DFT results

At the r2SCAN-D4//ωB97X-D3(BJ) level, gaseous TiF4(PMe3) (name: tetrafluoro(trimethylphosphine)titanium) (remark: not checked against measurements) shows a vertical ionisation energy (VIE) of 9.30 eV, an adiabatic ionisation energy (cation relaxes to weakly associated fragments) of 8.36 eV, a VEA of 0.27 eV, an adiabatic electron affinity of 0.71 eV and a vertical detachment energy (VDE) of the anion of 1.41 eV.

At the rev-vdW-DF2 level, the reaction H2O* → OH* + H* on Al/Rh-terminated RhAl(110) (remark: this method missed its lab check) shows an activation barrier relative to the adsorbed reactant of 0.52 eV and a transition-state energy referenced to the vapour-phase reactant of -0.02 eV.

At the DFT-r2SCAN level, oxygen vacancy near the interface of (0001)-oriented Al₀.₂₅Ga₀.₇₅N with Al₂O₃ (3.0 Å into the amorphous Al2O3 from interface 1, the Ga face, (0001), of Al0.25Ga0.75N against Al2O3, at a site bonded to 4 Al) (remark: one site in one model; a lower structure may be missing; the same calculation in HSE06 missed its lab check) shows an effective U for charge state +1 of 0.22 eV.

At the harmonic transition-state theory on optB88-vdW//rev-vdW-DF2 level, the dissociation of adsorbed Ni(PF₃)₄ into adsorbed Ni(PF₃)₃ and PF₃ on mixed Al/Ni-terminated NiAl(110) precovered with 12.2 aluminum atoms per nm² (1.64 nm² cell) (remark: the same calculation in rev-vdW-DF2 missed its lab check on clean surfaces' barriers; may be too fast, as any rise to the separated fragments isn't counted) shows a log₁₀ of the forward rate constant kf (s⁻¹) at 200 °C of 3.1, a log₁₀ of the forward rate constant kf (s⁻¹) at 300 °C of 4.8, a log₁₀ of the forward rate constant kf (s⁻¹) at 400 °C of 6.0 and a log10 of the probability of reaction per surface impingement from the gas at 300 °C of -7.4.

According to r2SCAN+rVV10, wurtzite Al0.67Sc0.33N with Zn on 4.17% of the cation sites and Hf on 4.17% of the cation sites (stress-free, one quasi-random Al28Sc16Hf2Zn2N48 cell) (remark: this method missed its lab check) has a squared thickness-mode coupling factor k_t² of 23.8 %.

According to a mean-field microkinetic model on optB88-vdW//rev-vdW-DF2 (worse than guessing on published processes), thermal ALD of RuAl on Al-terminated RuAl(100) from Ru(CO)5, then AlH(CH3)2 (doses: 10 Pa for 2 s then 100 Pa for 10 s, with 5 s purges) (remark: this model missed its lab check; growth from the precursor alone may be false; the model has no sink for the precursor's carbon, so any that stays limits growth; some by-products' volatility is assumed; no growth of RuAl, with solid C favoured; that may be false, as this functional puts deposition too far uphill; not yet steady) has a net Al growth per cycle at 200 °C of 0.042 atoms/nm² and a net Ru growth per cycle at 200 °C of 0.00 atoms/nm².

According to HSE06 on r2SCAN+rVV10 geometries, Hf₀.₅Zr₀.₅O₂:Sc (Pca2₁, 6.25% cation-site substitution, 1.56% of O sites vacant for charge balance) ((111) film at +3% biaxial strain, one quasi-random Hf15Zr15Sc2O63 cell) (remark: not checked against measurements) has a theoretical band-gap energy (counting any defect levels) of 5.1 eV.

At the RPBE level, one Cu adatom on O/TiN(111) (θ_O = 1 ML, O on the sites of the next N layer) (remark: the same calculation in r2SCAN+rVV10 missed its lab check on barriers; an idealized termination) shows an Ed (hopping, easiest direction) of 0.053 eV.

According to HSE06 on r2SCAN geometries, a Ga atom (neighbours O at 1.79, 1.81 and 1.82 Å; nearest metal Zn at 2.89 Å; 1.99 Å from the defect) at an O vacancy (charge +1; the missing O was bonded to 2 In and 1 Ga; nearest metals In at 1.7 Å, Ga at 2.0 Å, In at 2.3 Å, In at 3.0 Å and In at 3.4 Å) in amorphous In-Ga-Zn-O (In:Ga:Zn = 3:1:1) (remark: a learned potential made the glass; it may ionize in a larger cell; this form is never the stable one in HSE06) has an integrated s spin density within the atom's PAW sphere of 0.025 electrons, a l = 1 projected spin population in the atom's PAW augmentation sphere of 0.048 electrons and a d component of the site-projected spin magnetisation (PAW sphere) of 0.015 electrons.

According to ωB97M-V/C-PCM//B3LYP-D4, the formation of Si(OH)₄ and YF(OH)₂(H₂O) from HF and Y(OH)₂(OSi(OH)₃)(H₂O) in aqueous solution (undissociated molecules at 1 mol/L in pure water, no explicit solvent) (remark: checked against only a few measurements) has a ΔG at 25 °C of -47.7 kJ mol⁻¹.

At the rev-vdW-DF2 level, the band of the antisymmetric C-H stretch of CH2 bonded to C and Si (mixed with the antisymmetric C-H stretch of CH2 bonded to two C; one mode per cell) at the reacting site after the step Si-H* + Si(nPr)(OMe)3 → Si-Si(nPr)(OMe)2* + MeOH on Si(100)-(2×1), with one H on each dimer atom (1.2 nm² cell) (remark: the product may have lower forms) shows a vibrational frequency in the harmonic approximation of 2959 cm-1.

At the r2SCAN-D4/SMD//B3LYP-D4 level, the aqueous cleavage of the Si-F bond of SiH(SiH3)2-F (a cluster model of silicon after a halogen's etch) by OH⁻ (3 further explicit waters, etchant at 1 mol/L, associative path) (remark: this method missed its lab check; rough, as its top isn't a saddle) shows an activation free energy at 25 °C (largest rise from the reactants or any earlier minimum) of 33.5 kJ mol⁻¹ and a decadic logarithm of the Eyring–Polanyi rate per bond in s⁻¹ at 25 °C with etchant at 1 mol dm⁻³ of 6.9.